At the r2SCAN level, La₂PdPt₃P₄ (P4̄m2) shows a lightness (L*) of 71, a redness (a*) of 3, a b* coordinate in CIELAB colour space of -2 and a C* of 3.
At the r2SCAN+rVV10 level, In₂Sn₂Bi₃ (Cmmm) shows an imaginary part of the interband dielectric function at 0.5 eV of 139, an imaginary part of the interband dielectric function at 0.75 eV of 90, an imaginary part of the interband dielectric function at 1 eV of 63, an imaginary part of the interband dielectric function at 1.25 eV of 44, an imaginary part of the interband dielectric function at 1.5 eV of 30 and an imaginary part of the interband dielectric function at 2 eV of 16.
At the r2SCAN level, Sc₂CuSb₄ (P4̄m2) shows a partial DOS of Sc 3d states at E_F per eV and Sc atom of 0.42, a partial DOS of Cu 3d states at E_F per eV and Cu atom of 0.11, a partial DOS of Sb 5s states at E_F per eV and Sb atom of 0.032 and a partial DOS of Sb 5p states at E_F per eV and Sb atom of 0.35.
According to r2SCAN, LiCaSnN (I4mm) has a lightness (L*) of 69, a redness (a*) of 16, a b* coordinate in CIELAB colour space of 6 and a C* of 17.
At the r2SCAN level, Y₄Pt₅Cu (C2/m) shows an imaginary part of the interband dielectric function at 0.5 eV of 94, an imaginary part of the interband dielectric function at 0.75 eV of 57, an imaginary part of the interband dielectric function at 1 eV of 34, an imaginary part of the interband dielectric function at 1.25 eV of 25, an imaginary part of the interband dielectric function at 1.5 eV of 19 and an imaginary part of the interband dielectric function at 2 eV of 15.
At the r2SCAN+rVV10 level, C₄H₁₀CaN₈O₆ (P1̄) shows a volume of 9.0 Å³/atom.
According to r2SCAN, La₆Sn₃O₂ (I4/mmm) has a resistivity–mean free path product along the worst axis of 143 ×10⁻¹⁶ Ω m².
At the r2SCAN level, Ca₂Rh₂Ge (Fdd2) shows a real part of the relative permittivity at 633 nm of -0.17 and an imaginary relative permittivity (2nk) at 633 nm of 14.
According to r2SCAN, the 151Eu nuclear gamma resonance (NGR) spectrum of Li₂EuSiO₄ (P3₁21) has a Eu Mössbauer isomer shift with respect to EuF₃ of -13.5 mm/s, an eQV_zz(Eu) of -16.31 mm/s, a V_zz(Eu) of -13.0 ×10²¹ V/m² and an EFG asymmetry (Eu) of 0.93.
At the r2SCAN level, Ba7SrTi8O24 (I4mm) shows a V_zz(Sr) of 0.35 ×10²¹ V/m², an EFG asymmetry (Sr) of 0.00, a size of the Sr NMR quadrupolar coupling C_Q of 2.60 MHz and a highest pure quadrupole resonance frequency of strontium of 0.433 MHz.
At the r2SCAN level, KNaCd₃O₄ (Cm) shows a formation energy of -1.28 eV per atom.
According to r2SCAN, ZrFe₃Co₃Ga₆ (P1̄) has an unscreened plasma frequency of 2.05 eV, a v_F,rms of 2.00 ×10⁵ m/s, a λ × ρ_0 of 26.2 ×10⁻¹⁶ Ω m², a minimum plasma frequency of 1.82 eV, a maximum Drude plasma frequency of 2.18 eV and a ρλ product along the best axis of 22.7 ×10⁻¹⁶ Ω m².
According to r2SCAN, YRh₅P₂ (Immm) has a real part of the relative permittivity at 633 nm of -3.1 and an imaginary relative permittivity (2nk) at 633 nm of 23.
At the r2SCAN level, Rb₂ThI₄Cl₂ (C2/m) shows a r2SCAN-calculated gap in the absence of spin-orbit effects of 3.63 eV.
According to r2SCAN, Mo₁₂PtSi₃ (Pmmm) has an imaginary part of the interband dielectric function at 0.5 eV of 116, an imaginary part of the interband dielectric function at 0.75 eV of 68, an imaginary part of the interband dielectric function at 1 eV of 52, an imaginary part of the interband dielectric function at 1.25 eV of 45, an imaginary part of the interband dielectric function at 1.5 eV of 45 and an imaginary part of the interband dielectric function at 2 eV of 36.
At the r2SCAN+rVV10 level, Ag₃SnTe₄ (Pmn2₁) shows a V_zz(Sn) of 0.37 ×10²¹ V/m² and an EFG asymmetry (Sn) of 0.91.